Calculated properties

According to DFT (PBEsol), GaSb in F$\bar{4}$3m (sheared along [1$\bar{1}$0] on (110), cell otherwise free to relax) (remark: the same calculation in r2SCAN missed its lab check) has a theoretical strength in shear τ$_{th}$ (first local maximum of the Cauchy stress) of 3.53 GPa.
According to DFT (PBEsol), Ru in P6$_3$/mmc (sheared along [$\bar{1}$$\bar{1}$23] on (11$\bar{2}$2), cell otherwise free to relax) (remark: the same calculation in r2SCAN missed its lab check; in r2SCAN an instability sets in before the peak) has a theoretical strength in shear τ$_{th}$ (first local maximum of the Cauchy stress) of 25.6 GPa.
At the HSE06 on r2SCAN geometries level, AlAs in F$\bar{4}$3m (sheared along [1$\bar{1}$0] on (110), cell otherwise free to relax) (remark: the same calculation in r2SCAN missed its lab check; a rough estimate, from a coarse k-mesh; another distortion may set in much earlier) shows an estimated ideal shear strength (ISS) at the peak strain from r2SCAN of 7.97 GPa.